Crystal & Space group & Functional & Length of lattice vector a [Å] & Lattice constant b [Å] & Unit-cell edge length c [Å] & Density [g/cc] & Mean distance to the closest neighbouring atom [Å] & Average nearest-neighbor distance around Zr (CN = 12) [Å] \\
\hline
orthorhombic intermetallic ScZr$_{2}$Al$_{3}$ & Imma & r2SCAN meta-GGA & 4.294 & 8.336 & 12.89 & 4.437 & 2.984 & 3.005 \\